Calculated properties

| Compound | Space group | Case | Method | Remark | Result |
|---|---|---|---|---|---|
| 2×1-reconstructed Si(001), otherwise H-terminated | - | reaction SiH2Cl2(g) → SiH2Cl* + Cl* (dissociative adsorption) at neighbouring atoms of two dimers in one row (bare Ge and bare Ge), slab model with a 2.36 nm² lateral cell | transition-state theory on rev-vdW-DF2//r2SCAN+rVV10 | r2SCAN+rVV10 missed its lab check on barriers; a barrierless path may exist | log10 of the surface reaction rate constant in s⁻¹, starting from the adsorbed state, at 800 °C 10.7; log10 of the surface reaction rate constant in s⁻¹, starting from the adsorbed state, at 1000 °C 10.9 |
| Sm-substituted polar orthorhombic Hf0.5Zr0.5O2 with Sm on 12.5% of cation sites and 3.12% of the O sites vacant to compensate it | - | σ = 0, Hf14Zr14Sm4O62 SQS (one configuration), monodomain, direction 1 = longest axis, direction 3 = +P defined from the fluorite structure | PBEsol | not checked against measurements; the polar phase is strongly distorted; functionals disagree widely | piezoelectric modulus d33 1.1 pm/V; effective piezoelectric coefficient d33,f of a clamped film along c 0.82 pm/V |
| the reaction N(CH3)2* → CH3NCH2* + H* on Si-terminated NiSi2(111) | - | - | optB88-vdW//rev-vdW-DF2 | not checked against measurements | reaction energy with each species adsorbed separately 0.56 eV |
| free-standing HfO2 slab (parent phase: polar orthorhombic Pca21, orientation: (101), cation layers: 6) | - | c as polar axis, positive polar surface functionalized with OH⁻ and negative one with H⁺, areal density 1 per 36 Å² each | r2SCAN+rVV10 | not checked against measurements | ⟨dM–O⟩ for μ_2-O at the positive polar surface 2.02 Å; average Bader charge of 2-fold coordinated O on the positive polar surface -1.28 e; ⟨dM–O⟩ for μ_3-O at the positive polar surface 2.16 Å; average Bader charge of 3-fold coordinated O on the positive polar surface -1.32 e; mean distance from OH to its 2 neighboring cations at the surface with positive polarization charge 2.20 Å; average Bader charge qB of OH bridging 2 cations on the positively polarised face -0.69 e |
| polar orthorhombic (Pca21) Hf0.5Zr0.5O2 with Ca on 6.25% of the cation sites and compensating vacancies on 3.12% of the O sites | - | (111) film at +2% biaxial strain, one quasi-random Hf15Zr15Ca2O62 cell | HSE06 on r2SCAN+rVV10 geometries | not checked against measurements | theoretical E_gap (counting any defect levels) 5.14 eV |
| gas-phase ion-pair formation e⁻ + AlMeCl2 → AlMeCl⁺ + Cl⁻ + e⁻ | - | - | ωB97M-V//ωB97X-D3(BJ) | not checked against measurements | thermodynamic threshold energy at 0 K 8.41 eV |
| diamond cubic Si | Fd-3m | interstitial Zn, net spin 0 μB at charge +2 and 1 μB at charge +1 | DD-r2SCAN | such values missed their lab check | relaxation energy in charge state +2, from the equilibrium geometry of charge state +1 0.01 eV; dimensionless Huang–Rhys coupling constant S for the defect relaxing in charge state +2 from its charge +1 geometry 0.33; 1D effective phonon energy ħΩ, charge +2, +2/+1 CCD 34 meV; relaxation energy in charge state +1, from the equilibrium geometry of charge state +2 0.01 eV; dimensionless Huang–Rhys coupling constant S for the defect relaxing in charge state +1 from its charge +2 geometry 0.33; 1D effective phonon energy ħΩ, charge +1, +2/+1 CCD 34 meV |
| YAG (Y3Al5O12) | Ia-3d, No. 230 | Ta substitutional on Al, lattice site of multiplicity 16 and Wyckoff letter a, bonded to 6 O, bond lengths averaging 1.92 Å | DD-RSH-CAM | the carriers may be the host's own; a charge may not be stable | lowest stable net charge -2 e |